Calculated properties

rev-vdW-DF2 predicts that Pt2Nb (space group I4/mmm) has a formation energy of -0.70 eV/atom.
PET-OMat-S (machine-learned potential) gives VPd2Ag (space group P4/mmm) a formation energy of -0.18 eV/atom.
MACE-MPA-0 (machine-learned potential) gives In3Ru6TaZr2 (space group Cmmm) a formation energy of -0.35 eV/atom.
r²SCAN gives Ga3In2As4Sb (space group Cm) a formation energy of -0.37 eV/atom.
r²SCAN predicts that ReW2TaP4 (space group C2) has a formation energy of -0.51 eV/atom.
r²SCAN gives Al2PSbO8 (space group Cmmm) a formation energy of -2.40 eV/atom.
PET-OMat-S (machine-learned potential) predicts that CuTi2As3 (space group P-4m2) has a formation energy of -0.54 eV/atom.
PBEsol gives RhAlF6 (space group R-3) a formation energy of -2.50 eV/atom.
r²SCAN gives chalcopyrite copper thiogallate a formation energy of -0.72 eV/atom.
BEEF-vdW gives In5Ge (space group Cmmm) a formation energy of 0.08 eV/atom.
r²SCAN gives CaC2N2SeS (space group P-1) (remark: doubtful: it relaxed to a cell whose proportions differ from the given one's by over 8%) a formation energy of -0.48 eV/atom.
r2SCAN+D3(BJ)-ATM gives LuNbO4 (lutetium orthoniobate) (space group P21/c) a formation energy of -3.36 eV/atom.